Compound  Case  Functional  Remark  Result
amorphous In-Ga-Zn oxide (In:Ga:Zn = 5:1:6)  Zn atom (bonded to 4 O; 3.18 Å from the defect) at interstitial H (charge -1; as H on metal; nearest metals Zn at 1.9 Å, In at 2.0 Å, In at 2.2 Å, Zn at 3.2 Å and Ga at 3.3 Å)  HSE06 on r²SCAN geometries  such values missed their lab check; a learned potential made the glass; usually not the lowest form at this charge  ⁶⁷Zn C_Q -27.3 MHz
low-density amorphous InGaZnO4 (4.75 g/cm³)  Zn atom (bonded to 4 O; 3.09 Å from the defect) at interstitial H (charge +1; as a hydroxyl; nearest metals In at 2.6 Å, In at 2.6 Å, Zn at 2.8 Å, In at 2.8 Å and Zn at 3.0 Å)  r2SCAN  such values missed their lab check; a learned potential made the glass  ⁶⁷Zn C_Q -17.6 MHz; EFG tensor asymmetry 0.52
amorphous In-Ga-Zn oxide (In:Ga:Zn = 2:1:1)  Zn atom (bonded to 4 O at 1.91 to 2.14 Å), defect-free, quenched sample 4  r2SCAN  such values missed their lab check; a learned potential made the glass  ⁶⁷Zn C_Q -24.1 MHz; EFG tensor asymmetry 0.88
non-crystalline Ga-Zn oxide of metal composition Ga:Zn = 1:1  Zn atom (bonded to 5 O; to 4 O without the defect; 2.44 Å from the defect) at interstitial H (charge -1; as a hydroxyl; nearest metals Ga at 2.4 Å, Zn at 2.4 Å, Ga at 2.7 Å, Ga at 2.8 Å and Ga at 2.8 Å)  HSE06 on r²SCAN geometries  such values missed their lab check; a learned potential made the glass; metals trap two of the electrons, and in HSE06 such forms are almost never as stable as charge +1; includes a lasting rearrangement of the glass  ⁶⁷Zn C_Q 22.3 MHz
amorphous In-Ga-Zn oxide (In:Ga:Zn = 3:1:2)  Zn atom (bonded to 4 O at 1.88 to 2.22 Å), defect-free, quenched sample 2  LAK on r²SCAN geometries  such values missed their lab check; a learned potential made the glass; the sign means little, as η is near 1  ⁶⁷Zn C_Q -30.0 MHz
amorphous In-Ga-Zn oxide (In:Ga:Zn = 1:3:2)  Zn atom (bonded to 5 O; to 4 O without the defect; 3.66 Å from the defect) at interstitial H (charge -1; as H on metal; nearest metals Zn at 1.6 Å, In at 2.1 Å, Ga at 2.4 Å, Ga at 3.1 Å and Ga at 3.2 Å)  LAK on r²SCAN geometries  such values missed their lab check; a learned potential made the glass; usually not the lowest form at this charge; includes a lasting rearrangement of the glass  ⁶⁷Zn C_Q 20.1 MHz
non-crystalline In-Zn oxide of metal composition In:Zn = 1:3  Zn atom (bonded to 4 O; 2.36 Å from the defect) at interstitial H (charge +1; as a hydroxyl; nearest metals Zn at 2.4 Å, Zn at 2.5 Å, Zn at 2.5 Å, Zn at 2.5 Å and In at 2.6 Å)  LAK on r²SCAN geometries  such values missed their lab check; a learned potential made the glass  ⁶⁷Zn C_Q -25.8 MHz
non-crystalline In-Zn oxide of metal composition In:Zn = 1:2  Zn atom (bonded to 4 O at 1.96 to 2.03 Å), defect-free, quenched sample 2  r²SCAN with semicore states  such values missed their lab check; a learned potential made the glass  ⁶⁷Zn C_Q -11.6 MHz
non-crystalline Ga-Zn oxide of metal composition Ga:Zn = 1:5  Zn atom (bonded to 4 O at 1.94 to 2.08 Å), defect-free, quenched sample 2  r2SCAN  such values missed their lab check; a learned potential made the glass  ⁶⁷Zn C_Q 22.5 MHz; EFG tensor asymmetry 0.23
amorphous Ga-Zn oxide (Ga:Zn = 1:2)  Zn atom (bonded to 4 O at 1.89 to 2.08 Å), defect-free, quenched sample 1  LAK on r²SCAN geometries  such values missed their lab check; a learned potential made the glass  ⁶⁷Zn C_Q 17.8 MHz
amorphous oxide with a metal composition of In:Ga:Zn = 2:1:2  Zn atom (bonded to 4 O at 1.94 to 2.08 Å) (the lower in coupling of 2 such), defect-free, quenched sample 1  LAK on r²SCAN geometries  such values missed their lab check; a learned potential made the glass  ⁶⁷Zn C_Q 17.5 MHz
amorphous oxide with a metal composition of In:Ga:Zn = 1:1:4  Zn atom (bonded to 4 O; 3.89 Å from the defect) at interstitial H (charge +1; as a hydroxyl; nearest metals Zn at 2.3 Å, Zn at 2.4 Å, Zn at 2.4 Å, In at 2.5 Å and Zn at 2.6 Å)  r2SCAN  such values missed their lab check; a learned potential made the glass; includes a lasting rearrangement of the glass  ⁶⁷Zn C_Q -20.8 MHz; EFG tensor asymmetry 0.81